Simulation summary

CsBiBe2Cl8 [R-3, no. 148] was studied in r2SCAN+rVV10, where its ab-plane effective electron mass equals 3.3 m_e and its electron effective mass along the c axis equals 7.4 m_e.

TaCu3Po2Se2 [Cmm2, no. 35] was studied in HSE, where its calculated minimum vertical gap between the valence and conduction bands equals 2.01 eV, its calculated band-gap energy (incl. SOC) equals 1.20 eV and its calculated SOC-corrected minimum direct gap equals 1.90 eV.

HfRuPtCu [Pmmm, no. 47] was studied in r²SCAN, where its magnetic moment equals 0.10 μB/atom.

Within r2SCAN+rVV10, Sr4Sb2N [I4/mmm] is found to have a magnitude of e²qQ/h at the N site of 0.162 MHz and a highest pure quadrupole resonance frequency of nitrogen of 0.121 MHz.

CuC4N10H10Br2 [P-1] was studied in r2SCAN+rVV10, where its heat of formation equals -0.07 eV per atom.

Within r²SCAN, Ac2H2TeSe [P-3m1, no. 164] is found to have an electron band mass of 0.34 m_e.

Within r2SCAN+U, Sr2UF8 [C2/m] is found to have a maximum local spin magnetic moment μ_spin within a sphere of 1.67 μB.

Within r²SCAN, Zr3Pt4Si4 [Immm] is found to have an elastic shear modulus of 97.8 GPa, an E-modulus of 252 GPa, a Poisson's ratio of 0.29, a mass density of 10.8 g cm⁻³, a K of 198 GPa and a universal elastic anisotropy (AU) of 0.05.

InAl5 [C2/m, no. 12] was studied in r²SCAN, where its CIELAB lightness equals 96, its CIELAB a* equals 0.00, its colour coordinate b* equals 0.00 and its colour coordinate C* (CIELAB) equals 1.

Within r2SCAN+U, sodium dineptunate [P2_1/c, no. 14] is found to have a volume per atom of 14.4 Å³ per atom.

Within r²SCAN, Ca8PdAu2 [C2/m, no. 12] is found to have an electric field gradient Vzz at Pd of -3.93 ×10²¹ V/m², an asymmetry parameter of the electric field gradient at Pd of 0.83, a magnitude of e²qQ/h at the Pd site of 62.7 MHz and a highest pure quadrupole resonance frequency of palladium of 17.0 MHz.

Within HSE, BaFeP2O7 [P2_1/c, no. 14] is found to have a size of the largest magnetic moment inside any iron atomic sphere of 3.42 μB.